First-principles data

| formula | case | method | remark | charge state of lowest formation energy for E_F from E_v to E_c of 4H-SiC [e] |
|---|---|---|---|---|
| O vacancy near the interface of nitrided SiO2 on 4H-SiC(11-20) | distance to interface 1 = 3.4 Å, in a-SiO2, Si coordination number 2 | TASK | one site in one model; shallow levels aren't counted | 0.00 |